DFT results

harmonic transition-state theory on r2SCAN+rVV10//rev-vdW-DF2 predicts that the reaction Ru(dmbd)(CO)3* + O* → Ru(dmbd)(CO)2* + CO2* on Ru(0001) precovered with 5.0 O per nm² (1.59 nm² cell, dmbd: 2,3-dimethylbutadiene) (remark: the same calculation in rev-vdW-DF2 missed its lab check on clean surfaces' barriers; only an estimate, as no saddle converged; may be too fast, as any rise to the separated fragments isn't counted) has a log10 of the forward rate constant in s⁻¹ (200 °C, per site at unit coverages) of -7.7, a log10 of the forward rate constant in s⁻¹ (300 °C, per site at unit coverages) of -3.9 and a log10 of the forward rate constant in s⁻¹ (400 °C, per site at unit coverages) of -1.2.

harmonic transition-state theory on optB88-vdW//rev-vdW-DF2 gives the bond-breaking step BH3* → BH2* + H* on bromine-precovered molybdenum (110), 6.2 Br nm⁻² (1.12 nm² cell) (remark: the same calculation in rev-vdW-DF2 missed its lab check on clean surfaces' barriers) a log10 of the forward rate constant in s⁻¹ (200 °C) of 11.4, a log10 of the forward rate constant in s⁻¹ (300 °C) of 11.7, a log10 of the forward rate constant in s⁻¹ (400 °C) of 11.9 and a log10 of the backward rate constant in s⁻¹ (300 °C, per site at unit coverages) of 8.9.

harmonic transition-state theory on rev-vdW-DF2 gives the reaction BH2F* → BH2* + F* on Rh(211) (remark: this method missed its lab check on barriers; only an estimate, as no saddle converged) a log10 of the forward rate constant in s⁻¹ (200 °C) of -9.4, a log10 of the forward rate constant in s⁻¹ (300 °C) of -5.5, a log10 of the forward rate constant in s⁻¹ (400 °C) of -2.7, a log10 of the backward rate constant in s⁻¹ (300 °C, per site at unit coverages) of -1.5 and a log10 of the reaction probability per collision from the gas (300 °C) of -3.3.